formula  case  method  remark  EB(O 1s) − ⟨EB(O 1s, defect-free film)⟩ [eV]
amorphous InGaZnO4 of low density (5.24 g/cm³)  O atom (neighbours Ga at 1.82 Å (which has 3 O), Ga at 1.94 Å (5 O), In at 2.08 Å (6 O); 2.68 Å from the defect) at interstitial H (charge -1; as H on metal; nearest metals Ga at 1.6 Å, Zn at 1.7 Å, In at 3.3 Å, Ga at 3.4 Å and In at 3.4 Å)  r2SCAN ΔSCF  not checked against measurements; a learned potential made the glass; usually not the lowest form at this charge; without the cell's charged background, about 0.2 eV higher per unit of positive charge  -0.40